DFT results

formula & space group & case & method & volume per atom [A^3/atom] \\
\hline
NaVO₂ (sodium vanadium oxide) & C2/m & +0.8% biaxial strain in the (100) plane & PET-OMat-S (machine-learned potential) & 11.2 \\